compound  symmetry  system  method  remark  formation enthalpy [eV atom⁻¹]
silver niobium oxide (AgNbO$_3$)  P4/mbm  -  PBEsol  -  -1.88
cubic SrNbO$_3$  -  -  PBE  doubtful: it includes the strain energy of another functional's geometry  -2.81
GeSb$_2$Se$_2$Te$_2$  -  freestanding sheet  r2SCAN  doubtful: it includes the strain energy of another functional's geometry  -0.14
GaAlBAs$_3$  P3m1  -  PET-MAD-S 1.6 (machine-learned potential)  -  -0.18
PbMoCSn  P3m1  -  PET-OMat-S (machine-learned potential)  -  0.88
W$_2$MoSnS$_8$  P$\bar{6}$m2  -  rev-vdW-DF2  -  -0.72
PbSn$_2$SSe$_2$  P3m1  -  vdW-DF-cx  -  -0.62
Al$_2$SeS  P$\bar{6}$m2  -  revPBE+D3(BJ)  -  -0.75